A substitutional antimony impurity at the arsenic site (site 1 of 3) in orthorhombic Al6PAs5 (#21) (1 of 10 replaced) was studied in DFT (r2SCAN), where its unit cell dimension a equals 5.690 Å, its b lattice parameter equals 17.02 Å, its length of lattice vector c equals 5.689 Å, its average distance from the dopant site to its 4 nearest neighbors equals 2.601 Å and its volumetric strain based on volume per atom equals 2.182 %.

orthorhombic HfZrCoNi(1 1 0) surface (#38) (7.6 Å slab) was studied in DFT (r2SCAN), where its work function Φ equals 4.03 eV.

orthorhombic Co5Al5Ga (#44) was studied in DFT (r2SCAN), where its mean nearest-neighbour (NN) distance of aluminum for a coordination number of 12 equals 2.599 Å.

monoclinic Hf3S4Te2 (#12) was studied in rVV10 (remark: without LO-TO splitting), where its maximum zone-center phonon frequency (no LO-TO splitting) equals 312 cm^-1.

orthorhombic TaCo2B4(0 0 1) surface (#71) (18.5 Å slab) was studied in DFT (PBEsol), where its work function Φ equals 5.09 eV.

Within DFT (r2SCAN), a substitutional indium impurity at the silicon site in tetragonal Nb4ZnSi (#124) (1 of 4 replaced) is found to have a N(E) within ~0.4 eV of EF of 0.665 states/eV per atom.

Hf substituting for Ta in SrTa2O6 (P4/mmm) (1 in 8) was studied in DFT (PBEsol), where its theoretical widest band gap in the vicinity of the Fermi level equals 2.256 eV and its theoretical energy gap between occupied and unoccupied states equals 0.000 eV. As measured, undoped SrTa2O6 (phase not stated) has a band gap of 4.4 eV (powder).

A substitutional arsenic impurity at the tellurium site (next to 1 V and 2 Zr) in a sheet of ZrVTe4 (1 of 24 replaced) was studied in hybrid DFT (HSE06) (remark: doubtful: this k-mesh is coarse for a metal), where its work function Φ equals 5.22 eV.

Within rev-vdW-DF2, orthorhombic Ir5Pt(0 1 0) surface (#65) (11.6 Å slab) (remark: doubtful) is found to have a N(E) within ~0.2 eV of EF of 1.254 states/eV per atom.

tetragonal Pb3SnSe3Te (#99) was studied in hybrid DFT (HSE06) (remark: doubtful: the k-points may have missed a band edge, or a crossing of bands), where its theoretical energy gap between occupied and unoccupied states equals 0.138 eV.

monoclinic Zr3Pd3PtAs4 (#8) was studied in PET-MAD-S 1.6 (machine-learned potential), where its volume per atom equals 20.0 A^3/atom.

Within PBEsol+D3, trigonal Al2InB3P3Sb3 (#157) is found to have a volume per atom of 19.9 A^3/atom.

Within DFT (PBEsol), scheelite-type BaWO4(0 0 1) surface (#88) (9.4 Å slab) is found to have a surface energy γ of 0.40 J m⁻².

orthorhombic CuGa2AsSe2(0 1 0) surface (#36) (6.8 Å slab) was studied in vdW-DF, where its VBM depth below vacuum equals 5.16 eV.

A substitutional molybdenum impurity at the gold site in fluorite-type AuAl2 (6.25% Mo doping) was studied in hybrid DFT (HSE06), where its N(E) within ~0.4 eV of EF equals 0.297 states/eV per atom.

Within hybrid DFT (HSE06), monoclinic Zr8C3N2(1 1 0) surface (#12) (16.7 Å slab) is found to have a N(E) within ~0.2 eV of EF of 0.437 states/eV per atom.

rhombohedral Sc4RhNi2(0001) surface (#166) (21.6 Å slab) was studied in SevenNet-l3i5 (machine-learned potential), where its surface energy γ equals 0.54 J m⁻².

Sb substituting for S in InHS (P-1) (1 in 8) was studied in TM, where its net spin magnetization integrated over the cell equals 1 Bohr magnetons and its largest atomic spin magnetic moment equals 0.177 Bohr magnetons.

perovskite KNiF3 (#221) was studied in WC, where its largest atomic spin magnetic moment equals 1.557 Bohr magnetons. When it is measured, the ordered moment is 2.2 μB (cubic, for Ni, 4.2 K).

Within hybrid DFT (HSE06), a substitutional cobalt impurity at the rhodium site in A15 Nb3Rh (1 of 8 replaced) is found to have a substitution energy of 2.09 eV.

Within hybrid DFT (HSE06), Zn substituting for Cu in BaLaCuS3 (Pnma) (1 in 8) is found to have a substitution energy of 0.60 eV.

Within hybrid DFT (HSE06), a substitutional phosphorus impurity at the oxygen site (site 1 of 4) in monoclinic Sr2GeO4 (#14) (1 of 16 replaced) is found to have a ⟨dNN⟩ at the dopant site of 2.217 Å and a volumetric strain based on volume per atom of 6.057 %.

tetragonal Hf5PtZn4 (#123) was studied in PET-OMat-S (machine-learned potential), where its C44 equals 61.55 GPa, its Poisson's ratio νH in the Hill approximation equals 0.356, its longitudinal sound velocity vl (polycrystalline) equals 3.750 km/s, its speed of sound (shear waves, polycrystal) equals 1.775 km/s and its θD from the mean sound velocity equals 226.6 K.

Within DFT (PBEsol), a substitutional silver impurity at the magnesium site in hexagonal Mg2Al3B10 (#191) (12.5% Ag doping) (remark: doubtful: differences from other cells or methods may come from unequal k-meshes, smearings or other settings) is found to have a N(E) within ~0.4 eV of EF of 0.121 states/eV per atom.